Simulation summary

With r2SCAN meta-GGA, we obtain for Al$_5$GaPAs$_5$ (P3m1) ((0001)-plane biaxial strain: -2.25%) an electronic DOS in a window of about ±0.4 eV centered on the Fermi energy of 0.250 states/eV per atom. Calculations on Si2CGe (P3m1) (-1% biaxial strain in the (0001) plane) with DFT-LDA yield an electronic DOS in a window of about ±0.4 eV centered on the Fermi energy of 0.247 states/eV per atom. Calculations on Ga$_2$SbB$_3$N$_6$ (P3m1) with DFT (PBE) yield an electronic DOS in a window of about ±0.4 eV centered on the Fermi energy of 0.141 states/eV per atom. Calculations on AlB$_5$N$_4$As$_2$ (P3m1) (in the AlB$_5$N$_4$P$_2$ lattice) with rVV10 yield an electronic DOS in a window of about ±0.4 eV centered on the Fermi energy of 0.297 states/eV per atom. Calculations on Td-WTe$_2$ ((001)-plane biaxial strain: -1.2%) with DFT-LDA yield an electronic DOS in a window of about ±0.4 eV centered on the Fermi energy of 0.264 states/eV per atom. Calculations on Mo4AlS8 (F-43m) (at 1.5 GPa) with r2SCAN meta-GGA yield an electronic DOS in a window of about ±0.4 eV centered on the Fermi energy of 0.437 states/eV per atom, a spin polarization near E$_F$ of -28.72 % and a largest local magnetic moment (spin contribution) of 0.224 μB. With DFT (PBE), we obtain for Mo$_2$WN$_3$ (P$\bar{3}$m1) (under uniaxial strain of +1% in the [0001] direction) an electronic DOS in a window of about ±0.4 eV centered on the Fermi energy of 0.486 states/eV per atom. With DFT-LDA, we obtain for IrMoWO$_9$ (P4mm) (P = 12 GPa) (remark: doubtful: the average over energy may be far from the value at the Fermi level itself, and can even change the other way) an electronic DOS in a window of about ±0.4 eV centered on the Fermi energy of 0.267 states/eV per atom.